First-principles data

Cl3 Cs1 Rb2 [No. 71]
functional: DFT-HSE06
calculated band gap: 6.24 eV

O6 Pb1 Ti2 [No. 12]
functional: DFT-HSE06
calculated band gap: 2.23 eV

As1 H1 O5 Te1 [No. 14]
functional: DFT-HSE06
calculated band gap: 4.93 eV

C20H24CoN14O4 [No. 2]
functional: DFT-HSE06
calculated band gap: 4.34 eV

K2 Np1 O6 Y1 [No. 225]
functional: DFT-HSE06
calculated band gap: 3.10 eV

Co1 Ge1 Ru1 Sc1 [No. 216]
functional: DFT-HSE06
calculated band gap: 0.00 eV

ScTiCu4Ga2 [P4/mmm]
functional: DFT-r2SCAN
calculated band gap: 0.00 eV

Ba1 Co2 Fe6 O24 Sr7 [No. 38]
functional: DFT-HSE06
calculated band gap: 0.00 eV

Ca3 Pd1 Sb2 [No. 62]
functional: DFT-HSE06
calculated band gap: 0.61 eV

HgC10N2H8Br2 [No. 65]
functional: DFT-HSE06
calculated band gap: 2.61 eV

La2 O6 Se1 [No. 15]
functional: DFT-HSE06
calculated band gap: 5.24 eV

CsTaI6 [C2/c]
functional: DFT-HSE06
calculated band gap: 1.65 eV

NaRuOBr4 [C2/m]
functional: DFT-HSE06
calculated band gap: 0.00 eV

C20H26N4 [No. 2]
functional: DFT-HSE06
calculated band gap: 4.91 eV

Ba2 Sb1 Sn1 Te5 [No. 36]
functional: r2SCAN+rVV10
calculated band gap: 0.00 eV

Cu4TiTe4 [I-42m]
functional: DFT-r2SCAN
calculated band gap: 1.08 eV

Np1 Rb2 Te4 Y1 [No. 10]
functional: r2SCAN+rVV10
calculated band gap: 1.19 eV

Ce2 K1 Se4 [No. 74]
functional: DFT-HSE06
calculated band gap: 1.66 eV

Eu1 H1 N1 [No. 62]
functional: DFT-HSE06
calculated band gap: 0.07 eV

Ca3 Cl12 Cs4 Pu1 [No. 229]
functional: DFT-HSE06
calculated band gap: 1.74 eV

Hf6 Pd1 Sn1 [No. 200]
functional: DFT-r2SCAN
calculated band gap: 0.00 eV

Ag3 Bi3 S8 Zr1 [No. 166]
functional: DFT-HSE06
calculated band gap: 1.42 eV

Ti5Cu [Cmmm]
functional: DFT-r2SCAN
calculated band gap: 0.00 eV

Cu3 Mn2 O4 Se4 Sr4 [No. 21]
functional: DFT-HSE06
calculated band gap: 0.00 eV

InTaSe2 [P-6m2]
functional: DFT-HSE06
calculated band gap: 0.00 eV

Au1 Cu1 Nb2 S4 [No. 164]
functional: DFT-HSE06
calculated band gap: 0.37 eV

Rb2KAlCl6 [Fm-3m]
functional: DFT-HSE06
calculated band gap: 6.19 eV

Ba2Am(BO3)2 [C2/m]
functional: DFT-HSE06
calculated band gap: 0.55 eV

Cs2 F7 In1 V2 [No. 139]
functional: DFT-HSE06
calculated band gap: 2.86 eV

K2AgLaBr6 [P21/c]
functional: DFT-HSE06
calculated band gap: 4.49 eV

Bi1 K3 O4 [No. 2]
functional: DFT-HSE06
calculated band gap: 2.92 eV

MnInSn2S5 [P21]
functional: DFT-HSE06
calculated band gap: 0.58 eV